Calculated properties

| Formula | Symmetry | Case | Functional | Remark | Highest Γ-point phonon frequency [cm^-1] |
|---|---|---|---|---|---|
| InGa3Sb3As | Amm2 | - | MACE-MPA-0 (machine-learned potential) | without LO-TO splitting | 206 |
| SnSiO4 | I-4m2 | - | DFT (PBE) | without LO-TO splitting | 807 |
| Al5NP3As | Imm2 | - | DFT (PBEsol) | without LO-TO splitting | 509 |
| WMoS3Se | P3m1 | +2% biaxial strain in the (0001) plane | r2SCAN+D3(BJ)-ATM | without LO-TO splitting | 440 |